1. Pbcn-phase HfO2 supercell with substitutional doping of 6.25 Nb per 100 cations and 3.12 N per 100 anions, fully relaxed, single Hf30Nb2O62N2 SQS: r²SCAN+rVV10 average volume per cation 36.33 Å³